DFT results

Calculations on ScAgBr4 (space group P2/m) with LDA yield a calculated lowest direct band-gap energy E_dir of 1.240 eV.
Calculations on Ca3 O4 Zn1 (space group R-3m, #166) with LDA (remark: without LO-TO splitting) yield a highest phonon wavenumber at q = 0 (without LO–TO splitting) of 559 cm⁻¹.
Calculations on Ba1 Ca1 Hf2 O6 (space group Pmm2, #25) with LDA yield a cell volume per atom of 13.6 Å³ per atom.
Calculations on Cd1 S2 Zn1 (space group P3m1, #156) ((0001) plane strained biaxially by +4.5%, remaining dimensions unchanged) with HSE06@PBE yield a calculated VBM–CBM gap of 2.05 eV.
With rev-vdW-DF2, we obtain for Hg1 S2 Sn1 (space group P-6m2, #187) an a of 4.127 Å, a lattice parameter c of 17.29 Å, a calculated density of 4.993 g/cm³ and an avg. NN distance rNN of 2.572 Å.
Calculations on Mo3 Se1 Te7 W1 (space group Pm, #6) ((001)-plane biaxial strain: +2.4%) with r2SCAN+D3(BJ) yield a cell volume per atom of 25.6 Å³ per atom.
With r2SCAN, we obtain for hexagonal Gd2O3 ((0001)-plane biaxial strain: -1%) a harmonic average of the effective mass of holes over crystal directions of 1.018 m₀, a largest single-site spin moment (m_max) of 6.751 Bohr magnetons, a strain energy of 2.730 meV/atom and a mean in-plane stress (negative in compression) of -2.895 GPa.
Calculations on Ge5 Si11 (space group Pm, #6) ((010) plane strained biaxially by +2%, remaining dimensions unchanged) with PBEsol (remark: doubtful: the gap is so narrow that the bands may be crossed or inverted) yield a calculated lowest direct band-gap energy E_dir of 0.332 eV.
With rev-vdW-DF2, we obtain for O8 Ti3 Zr1 (space group C222, #21) (uniaxial strain ε = +1.5% along [010]) (remark: doubtful) a harmonic average of the effective mass of holes over crystal directions of 2.845 m₀.
Calculations on B6 N7 Sb1 (space group Fmm2, #42) with PET-OMat-S+D3(BJ) (machine-learned potential) yield a formation energy per atom of -0.70 eV atom⁻¹.
Calculations on Al1 As2 Ga1 In2 P2 (space group Pmm2, #25) (+3% shear deformation between [100] and [010]) with HSE06@PBE yield a calculated VBM–CBM gap of 1.58 eV.
With MACE-MPA-0 (machine-learned potential), we obtain for Ge1 Mg2 O6 Sn1 (space group R3, #146) ((0001)-plane biaxial strain: +0.5%) a strain energy of 0.626 meV/atom and a mean in-plane stress (negative in compression) of 1.829 GPa.